C13H15NO5S [#2] | r2SCAN+rVV10 | ⟨V_Bader⟩(C) 9.3 Å^3 | ⟨V_Bader⟩(H) 6.4 Å^3 | ⟨V_Bader⟩(O) 16.4 Å^3 | ⟨V_Bader⟩(N) 10.6 Å^3 | ⟨V_Bader⟩(S) 5.6 Å^3
Cs2RhNp2Se6 [#2] | r2SCAN+rVV10 | centroid of the occupied Np 5f PDOS (EF = 0) -0.98 eV | 4p-projected electron count per Se site in the occupied bands 4.6 | centroid of the occupied Se 4p PDOS (EF = 0) -2.84 eV